Calculated properties

monoclinic Ca$_{3}$Sc$_{2}$NpN$_{6}$ (C2/m) was studied in HSE06, where its theoretical minimum direct band gap equals 2.80 eV. monoclinic La$_{2}$GaN$_{3}$ (C2/c) was studied in GW (G0W0 from r²SCAN), where its theoretical minimum direct band gap equals 2.81 eV, its quasiparticle weight at the valence band maximum equals 0.76, its QP weight at the CBM equals 0.80, its bandgap calculated with spin–orbit coupling (SOC) equals 2.61 eV and its theoretical minimum direct band gap with spin-orbit coupling equals 2.80 eV. BaAg2SiTeS3 (Cm) was studied in HSE06, where its theoretical minimum direct band gap equals 2.10 eV, its bandgap calculated with spin–orbit coupling (SOC) equals 1.79 eV and its theoretical minimum direct band gap with spin-orbit coupling equals 2.09 eV. Mg3HgO4 (Pmn21) was studied in GW (G0W0 from r²SCAN), where its theoretical minimum direct band gap equals 3.33 eV, its quasiparticle weight at the valence band maximum equals 0.74, its QP weight at the CBM equals 0.80, its bandgap calculated with spin–orbit coupling (SOC) equals 3.19 eV and its theoretical minimum direct band gap with spin-orbit coupling equals 3.31 eV. KCu2TcCl8 (P-1) was studied in HSE06, where its theoretical minimum direct band gap equals 1.00 eV. Within HSE06, KCu2(SO4)2(OH)2 (C2/m) is found to have a theoretical minimum direct band gap of 2.21 eV. Within HSE06, triclinic W$_{2}$NCl$_{8}$ (P$\bar{1}$) is found to have a theoretical minimum direct band gap of 1.26 eV. Within HSE06, orthorhombic SrSn$_{3}$Te$_{4}$ (Cmmm) is found to have a theoretical minimum direct band gap of 0.53 eV, a bandgap calculated with spin–orbit coupling (SOC) of 0.26 eV and a theoretical minimum direct band gap with spin-orbit coupling of 0.29 eV.